DFT results

compound & space group & theory & HSE06 overall share of valence-band-edge spins along a single axis [%] & valley splitting Δ_v of the valence band edge at the HSE06 level [meV] \\
\hline
ordered BiIn₀.₅Al₀.₅Se₃ & #6 & HSE06 with spin-orbit coupling & 72 & 0.000 \\
TlPbBO₃ & #143 & HSE06 with spin-orbit coupling & 50 & 0.000 \\
Ba₂IrH₅ & #31 & HSE06 with spin-orbit coupling & 100 & 0.000 \\